Computed values

fcc Fe in Fm$\bar{3}$m by r2SCAN -> net moment 2.81 μB per atom [experiment: Fe (fcc, Fm-3m): saturation moment per atom 2.5 μB (film, metastable fcc, epitaxial, high-spin, lattice constant 3.65 A)]
rooseveltite (BiAsO$_4$) by HSE06 -> theoretical band gap 4.82 eV
copper gallium aluminum selenide Cu$_2$GaAlSe$_4$ in I$\bar{4}$, (101)-oriented surface by r2SCAN+rVV10 -> semilocal electron affinity 4.17 eV, semilocal ionisation energy 5.18 eV
cadmium zinc sulfide CdZn$_2$S$_3$ in Cmc2$_1$, (310)-oriented surface by r2SCAN -> surface energy 0.47 J/m²
Tm-Au compound TmAu in Cmcm by r2SCAN -> energy of formation -1.01 eV per atom
MgHg2Te3 in Cc by r2SCANh -> volume 34.6 Å³ per atom
Ag$_2$HgSiSe$_3$S in Cm by r2SCAN -> energy of formation -0.34 eV per atom
TiGeTe$_6$ in C2/m, neutral Ge vacancy defect (Vac$_{Ge}$), germanium-rich environment by r2SCAN+rVV10 -> defect formation energy 1.43 eV
erbium iron boride ErFeB in P4/nmm by r2SCAN+rVV10 -> density 8.59 g/cm³, energy above competing phases 49 meV/atom, states at Fermi level 0.53 per eV per atom
potassium copper telluride KCuTe in P6$_3$/mmc by r2SCAN+rVV10 -> net moment 0.00 μB per atom
copper iron aluminum oxide Cu$_8$FeAl$_{15}$O$_{32}$ in C2/m by r2SCAN+U -> volume 9.4 Å³ per atom
MgZr2In3 in Cmmm by r2SCAN -> energy of formation -0.41 eV per atom
vanadium chromium boride VCr$_2$B$_4$ in Immm by r2SCAN -> bulk modulus 224 GPa
magnesium scandium titanium oxide Mg$_2$Sc$_2$Ti$_2$O$_9$ in P$\bar{3}$c1, (01$\bar{1}$2)-oriented surface by r2SCAN+U+rVV10 -> ionization potential 5.70 eV
scandium rhodium antimonide ScRhSb in F$\bar{4}$3m by r2SCAN -> volume 20.7 Å³ per atom
YFeH4 in Cmcm by r2SCAN+rVV10 -> shear modulus 64 GPa, Young's modulus 162 GPa
VSe$_2$I$_2$ in C2/m by HSE06 -> theoretical band gap 1.66 eV
nickel vanadium oxide Ni$_2$V$_4$O$_9$ in P$\bar{3}$c1 by r2SCAN -> shear modulus 84 GPa, Young's modulus 222 GPa
yttrium nickel gallium germanide Y$_2$Ni$_4$GaGe$_3$ in P4mm by r2SCAN+rVV10 -> volume 15.8 Å³ per atom
indium aluminum antimonide In$_3$Al$_8$Sb$_{13}$ in P1, spin polarisation off by HSEsol -> theoretical least direct gap 0.90 eV, density 4.84 g/cm³
ScNiBiO in P4/nmm by r2SCAN -> bulk modulus 83 GPa
NbSe$_2$Cl$_2$ in P$\bar{1}$, Ti substitutional on Se (Ti$_{Se}$) by the study of a defect (r2SCAN+rVV10, against HSE06's band edges) -> defect's formation energy in mid-gap, under the growth that favours it 3.49 eV
TiVSe4 in P2/m by r2SCAN+rVV10 -> density 5.42 g/cm³, energy above competing phases 11 meV/atom, cohesive energy 4.51 eV/atom, states at Fermi level 0.29 per eV per atom
Sb$_3$Te$_2$ in P$\bar{3}$m1 by r2SCAN -> shear modulus 17 GPa, Young's modulus 42 GPa
BaMgO2 in Cmcm by G₀W₀@r2SCAN (with r2SCAN's spin-orbit coupling added) -> theoretical least direct gap by G0W0 with spin-orbit coupling 5.69 eV, theoretical excess of the least direct gap over the band gap by G0W0 with spin-orbit coupling 0.12 eV
zirconium titanium carbide Zr$_2$TiC$_2$ in C2/m by r2SCAN -> theoretical band gap 0.00 eV
ZnBeGe$_2$N$_4$ in I$\bar{4}$, (121)-oriented surface by r2SCAN (remark: may be polar) -> surface energy 2.36 J/m²
praseodymium tin germanide PrSnGe in Cmcm, (010)-oriented surface by r2SCAN (remark: on the Pr side of (010), next to Ge and Pr) -> barrier to splitting gaseous N2 in r2SCAN 1.62 eV, barrier to splitting adsorbed N2 in r2SCAN 2.26 eV, transition-state energy for splitting N2 in r2SCAN 1.620 eV, energy of N2's fragments side by side in r2SCAN 0.54 eV
strontium manganese iridium oxide Sr$_{24}$MnIr$_7$O$_{48}$ in P$\bar{1}$ by r2SCAN -> bulk modulus 99 GPa
BaAgTeF in P4/nmm by HSE06 -> theoretical band gap 2.52 eV
lanthanum gallium oxide La$_4$Ga$_6$O$_{15}$ in Ima2, (211)-oriented surface by r2SCAN (remark: perhaps lowered by a distortion) -> surface energy 1.29 J/m²
Ti-Ir-Ga compound Ti$_2$IrGa$_3$ in P6$_3$/mmc by r2SCAN -> shear modulus 64 GPa, Young's modulus 168 GPa